Computed values

HSE06 run on intermetallic Sr2Cu4Ga3Sn (P-4m2, #115), Pd_Cu center (site 3 of 3), doped with 12.5% palladium finished: density of states within about 0.4 eV of the Fermi energy = 0.384 states/eV per atom